Computed values

According to r²SCAN, a (110)-oriented Heusler GaNi2V surface (slab thickness = 4.0 Å) has a surface energy of 1.9 J/m2.
According to r²SCAN+rVV10, Se substituting for Cl (site 2 of 2) in SrTl2SnCl6 in R3 (1 in 18) (remark: doubtful: it relaxed to a cell whose proportions differ from the given one's by over 8%) has a net spin moment of the cell of 1 μB and a largest spin moment on one atom of 0.280 μB.
At the r²SCAN+rVV10 level, a substitutional antimony impurity at the hafnium site (Sb(Hf)) in ZrHfO4 in I41md, No. 109 (on 1 of 4 sublattice sites) shows a net spin moment of the cell of 1 μB and a largest spin moment on one atom of 0.198 μB.
At the LDA level, the (10-10) surface of MnGe in P6/mmm (15.9 Å film) shows a work function of 4.1 eV.
According to r²SCAN+SOC, a (110)-oriented Al2InTi3 surface in P4/mmm, No. 123 (slab thickness = 6.1 Å) has a work function of 4.2 eV.
At the PET-OMat-S (machine-learned potential) level, Pd3In2Sb in Cmcm shows a bulk modulus of 89 GPa.
According to MS1, NbMgCaN3 in C2, No. 5 has a hole mass (harmonic mean over directions) of 0.605 m_e.
At the GGA-PBEsol level, a (100)-oriented Sn7Y3 surface in Cmmm, No. 65 (slab thickness = 6.5 Å) (remark: doubtful: the cells may differ in a second way, such as a distortion that only some of them made, so their differences needn't come from the stated change) shows a density of states within about 0.2 eV of the Fermi level of 0.743 states/eV per atom.
According to HISS, a substitutional niobium impurity at the tin site (Nb(Sn)) in Sn2CdMg3O8 in C2/m, No. 12 (on 1 of 4 sublattice sites) (remark: doubtful: differences from other cells or methods may come from unequal k-meshes, smearings or other settings) has a largest spin moment on one atom of 0.571 μB.
At the SevenNet-l3i5 (machine-learned potential) level, Ti3MgO6 in R-3, No. 148 shows an elastic constant C44 of 40.09 GPa, a Poisson's ratio (Hill average) of 0.303, a longitudinal speed of sound in a polycrystal of 7.123 km/s, a transverse speed of sound in a polycrystal of 3.789 km/s and an elastic Debye temperature of 565.4 K.
According to r²SCAN+SOC, Nb6Ta2Ti in C2/m, No. 12 has a density of states within about 0.4 eV of the Fermi level of 1.337 states/eV per atom.
According to HSE06, Sc6Y2O in Fm-3m, No. 225 has a density of states within about 0.4 eV of the Fermi level of 1.202 states/eV per atom.
At the HSE06 level, a (100)-oriented LaCaBa surface in P4/nmm, No. 129 (slab thickness = 9.8 Å) shows a work function of 2.5 eV.
At the GGA-PBEsol level, a substitutional boron impurity at the tellurium site (B(Te)) (3-fold site) in Mo3Te4 in R-3, No. 148 (on 1 of 16 sublattice sites) shows a computed gap between filled and empty levels of 0.000 eV.
At the GGA-PBEsol level, Fe2Rh3Au3Al4 in I4/mmm shows a net magnetic moment of 0.5 μB/atom.
According to HSE06+D3(BJ), a sheet of Te2As2S in P-1 (1 layer) has an electron affinity of 4.7 eV.
At the GGA-PBEsol level, a substitutional silicon impurity at the aluminum site (Si(Al)) in Al2Te3 in I41md, No. 109 (on 1 of 12 sublattice sites) shows a computed gap between filled and empty levels of 0.000 eV.
According to PET-OMat-S (machine-learned potential), Ni4Pt3 in R-3m, No. 166 has a bulk modulus of 216 GPa.
At the PBEsol+DMFT level, V3SiGe5 in C2, No. 5 shows a largest lasting moment of a d shell in the paramagnet of 0.288 μB, a largest instantaneous moment of a d shell of 1.895 μB and a mass enhancement of the quasiparticles of 1.283.
According to PET-OMat-S+D3(BJ) (machine-learned potential), neutral antisite arsenic on the aluminum sublattice (As(Al)) (site 3 of 3) in Al3Ga3InAs7 in R3m, No. 160 (supercell size: 42 atoms, reference: pure elements) has a formation energy of 2.1 eV.
At the HSE06 level, a substitutional silicon impurity at the aluminum site (Si(Al)) in beta-Mn-type Al2Mo3C (on 1 of 8 sublattice sites) shows a density of states within about 0.4 eV of the Fermi level of 0.443 states/eV per atom.
At the AM05 level, neutral antisite aluminum on the zirconium sublattice (Al(Zr)) (15-fold site) in AlZr3S in Cmcm, No. 63 (supercell size: 30 atoms, reference: pure elements) (remark: doubtful: it includes the strain energy of another functional's geometry) shows a formation energy of 1.8 eV.
According to MACE-MPA-0 (machine-learned potential), a (100)-oriented Pd5Se surface in C2/m, No. 12 (slab thickness = 15.4 Å) has a surface energy of 1.2 J/m2.
According to r²SCAN, a (110)-oriented AlRu2Sc3 surface in P4/mmm, No. 123 (slab thickness = 4.6 Å) has a mean distance to the nearest neighbour of 2.630 Å, a distance between the film's outermost nuclei of 2.393 Å and a shortest distance between two atoms of 2.556 Å.
At the r²SCAN level, a (100)-oriented Al2BAs3 surface in I-4m2, No. 119 (slab thickness = 7.5 Å) shows a computed band gap of 0.5 eV.
According to GGA-PBEsol, a (100)-oriented Ni7Fe5 surface in C2/m, No. 12 (slab thickness = 15.8 Å) has a computed band gap of 0.0 eV.
At the r²SCAN level, a (110)-oriented Cu3Au2 surface in I4/mmm, No. 139 (slab thickness = 8.6 Å) shows a work function of 4.9 eV.
According to r²SCAN, a substitutional tungsten impurity at the titanium site (W(Ti)) (site 3 of 3) in Ti5Zr2N7 in I4/mmm, No. 139 (x_W = 20%) has a lattice constant a of 3.091 Å, a lattice constant c of 30.46 Å, a mean distance from the doped site to its 6 nearest neighbours of 2.166 Å and a change in volume per atom of 0.577 %.
At the r²SCAN+SOC level, a neutral phosphorus-site vacancy (V(P)) in PtK4P2 in R-3m, No. 166 (supercell size: 28 atoms, reference: pure elements) shows a formation energy of 2.1 eV.
At the MACE-MPA-0 (machine-learned potential) level, Sc substituting for Ta in TaMn2Ga in P4/mmm (1 in 8) (remark: doubtful: it relaxed to a cell whose proportions differ from the given one's by over 8%) shows a substitution energy of 0.3 eV.
At the LDA level, a neutral tellurium-site vacancy (V(Te)) in TiHfSe2Te2 in P-3m1, No. 164 (54 atoms/cell) shows a density of states within about 0.4 eV of the Fermi level of 0.571 states/eV per atom.
According to r²SCAN, the (001) surface of PbO2 in Pnma (5.6 Å film) has a mean distance to the nearest neighbour of 2.065 Å, a distance between the film's outermost nuclei of 5.167 Å and a shortest distance between two atoms of 1.967 Å.